First-principles data

Formula, Space group, Method, Remark, Result, lab value
GeSb₂Se₄, R3m, rev-vdW-DF2, doubtful: the gap is so narrow that the bands may be inverted, direction-averaged hole mass m_h (harmonic mean) 0.173 m_e, -
Cd₃SSe₂Te₂Zn₂, Cm, GLLB-SC, doubtful, direction-averaged hole mass m_h (harmonic mean) 0.513 m_e, -
copper iodide, P3m1, PBE+D3(BJ), -, direction-averaged hole mass m_h (harmonic mean) 0.642 m_e, "CuI (F-43m): hole mass = 1.4 m_e (from emission band temperature shift, exciton-electron collision emission)"
BrCl₂CsPb perovskite, P4/mmm, DFT (PBE), -, direction-averaged hole mass m_h (harmonic mean) 0.209 m_e; isotropic shear modulus μ (Hill approximation) 8.83 GPa; VRH Young's modulus 23.21 GPa; highest zone-center phonon frequency of the computed cell 100.8 cm⁻¹; Poisson's ratio (Hill) 0.313, -